Q: What does r2SCAN+SOC give for BaSr₃Mg₂Sb₄ [Cm]?
A: The atomic volume is 35.6 Å³ per atom.

Task: estimate the optB86b-vdW result for InGaN₂ [I4̄2d].
Answer: atomic volume 13.5 Å³ per atom

Q: What does r2SCAN give for FeCo₅Al₃Si₃ [Imm2] (remark: doubtful)?
A: The atomic volume is 10.8 Å³ per atom.

Q: What does GFN1-xTB (tight binding) give for TiSi₃C₄ [P3m1] (ε_[11̄00] = +1.6%, uniaxial)?
A: The atomic volume is 11.4 Å³ per atom.

Q: What does HSE06 give for Sc2In2YN5 [R3m]?
A: The atomic volume is 12.4 Å³ per atom.

Task: estimate the SevenNet-l3i5+D3(BJ) (machine-learned potential) result for SICl [P1].
Answer: atomic volume 33.4 Å³ per atom

Q: What does HSE06 give for Ti₄Ag₃Hg [I4/mmm]?
A: The atomic volume is 17.3 Å³ per atom.

Q: What does optPBE-vdW give for HfZrS₃Se [Pm]?
A: The atomic volume is 24.2 Å³ per atom.